{"formula": "CH3 on Al/Co-terminated CoAl(110) with 3.3 preadsorbed CH2CHCH2 per nm²", "case": "0.91 nm² surface supercell", "xc": "rev-vdW-DF2", "shortest bond from adsorbate C to surface Co [Å]": 2.19, "shortest bond from adsorbate C to surface Al [Å]": 2.20, "longest C-H bond length within the adsorbate [Å]": 1.13}